DFT results

When monoclinic Ca2Ir2Si2B (C2/m) is calculated with r2SCAN, the elastic constant C11 is 164 GPa, the elastic constant C12 is 60.9 GPa, the elastic constant C13 is 56.7 GPa, the elastic constant C22 is 224 GPa, the elastic constant C23 is 57.9 GPa and the elastic constant C33 is 188 GPa.

When orthorhombic YMnAlO5 (Pbam) is calculated with r2SCAN+U, the elastic constant C44 is 94.3 GPa, the elastic constant C55 is 107 GPa and the elastic constant C66 is 108 GPa.